| formula | space group | case | theory | remark | result |
|---|---|---|---|---|---|
| K2Pb2AsSb | P3m1, #156 | neutral Sb vacancy, 24-atom cell | GGA-PBEsol | doubtful | net spin moment of the cell 0.324 μB; largest spin moment on one atom 0.027 μB |
| PtNi2CuAl2 | P4mm | (110) surface, 4.1 Å film | MACE-MPA-0 (machine-learned potential) | - | surface energy 1.38 J/m² |
| Zr6AuAg | I4/mmm | - | r²SCAN | - | density of states within about 0.4 eV of the Fermi level 0.804 states/eV per atom |
| (010) Ti3Nb surface | Amm2, #38 | 6.3 Å film | r²SCAN | - | work function 3.33 eV |